Simulation summary

TASK run on theta-copper dialuminide in I4/mcm (remark: not checked against measurements) finished: SF, summed over both spins = 36.4 Å⁻², Fermi velocity averaged over the Fermi surface = 12.3 ×10⁵ m/s, electronic density of states at the Fermi energy, N(EF) = 0.293 states/(eV atom)